{"compound": "[WO2(H2PO4)(OH)(H2O)2] (solvent: water)", "system": "distorted octahedral, singlet, ligand bound by 1 phosphoryl O, protonated at phosphoryl O ×2; ligand, in any protonation state: phosphate", "method": "B3LYP-D4/C-PCM with no outer waters", "length of the O–H bond to the most positive H atom [angstrom]": 0.974, "ZPE [kJ/mol]": 284.0, "co-ordination number of the tungsten centre": 6}